Simulation summary

bare m-ZrO₂(001) surface, ordered monolayer of the carboxylic acid C11H5F17O2 (R-COOH → RCOO* + H*, R = 1H,1H,2H,2H-perfluorodecyl, H* on a surface anion), 2.48 molecules per nm², 2 per cell
functional: r2SCAN+rVV10 on rev-vdW-DF2 geometries
remark: not checked against measurements; the surface may rebuild to a lower form; includes a rearrangement of the surface
ΔE_rxn per molecule (vs uncoated surface + gas, negative if favourable): -3.54 eV